DFT results

An atomically thin sheet of monoclinic MoSe₂Te₂W in Cm (1 layer thick) was studied in optB88-vdW, where its harmonic mean of the directional hole effective masses equals 0.554 m_e.